Simulation summary

Al2Si7As2 [R3m] was studied in Boltzmann transport with scattering in proportion to the density of states (r²SCAN's bands fitted to HSE06's, with spin-orbit coupling), where its thermoelectric power of the undoped compound at 300 K, with relaxation time inversely proportional to the density of states equals -203 μV K⁻¹, its n-type Seebeck coefficient S (n = 10²⁰ cm⁻³, T = 300 K, scattering rate ∝ DOS) equals -121 μV K⁻¹ and its Seebeck coefficient at 300 K and a hole concentration of 10²⁰ cm⁻³ (scattering rate proportional to the DOS) equals 101 μV K⁻¹.
WC-type HfS was studied in Boltzmann transport with scattering in proportion to the density of states (r²SCAN's bands fitted to HSE06's, with spin-orbit coupling), where its thermoelectric power of the undoped compound at 300 K, with relaxation time inversely proportional to the density of states equals 59 μV K⁻¹, its n-type Seebeck coefficient S (n = 10²⁰ cm⁻³, T = 300 K, scattering rate ∝ DOS) equals 125 μV K⁻¹ and its Seebeck coefficient at 300 K and a hole concentration of 10²⁰ cm⁻³ (scattering rate proportional to the DOS) equals 12 μV K⁻¹.
Within Boltzmann transport with scattering in proportion to the density of states (r²SCAN's bands fitted to HSE06's, with spin-orbit coupling), La2GeTe [R-3m] is found to have a thermoelectric power of the undoped compound at 300 K, with relaxation time inversely proportional to the density of states of -21 μV K⁻¹, an n-type Seebeck coefficient S (n = 10²⁰ cm⁻³, T = 300 K, scattering rate ∝ DOS) of -23 μV K⁻¹ and a Seebeck coefficient at 300 K and a hole concentration of 10²⁰ cm⁻³ (scattering rate proportional to the DOS) of -18 μV K⁻¹.
Within Boltzmann transport with scattering in proportion to the density of states (r²SCAN's bands fitted to HSE06's, with spin-orbit coupling), La2Sc2O5 [Imma] is found to have a thermoelectric power of the undoped compound at 300 K, with relaxation time inversely proportional to the density of states of 61 μV K⁻¹, an n-type Seebeck coefficient S (n = 10²⁰ cm⁻³, T = 300 K, scattering rate ∝ DOS) of -97 μV K⁻¹ and a Seebeck coefficient at 300 K and a hole concentration of 10²⁰ cm⁻³ (scattering rate proportional to the DOS) of 46 μV K⁻¹.
Within Boltzmann transport with scattering in proportion to the density of states (r²SCAN's bands fitted to HSE06's, with spin-orbit coupling), TiMoS4 [P-3m1] (temperature: 300, bands: hse06) is found to have a thermoelectric power of the undoped compound at 300 K, with relaxation time inversely proportional to the density of states of 46 μV K⁻¹.
AgCuHgSnTe4 [I-4] (temperature: 300) was studied in scattering in proportion to the density of states in r²SCAN with spin-orbit coupling, where its thermoelectric power of the undoped compound at 300 K, with relaxation time inversely proportional to the density of states equals -56 μV K⁻¹.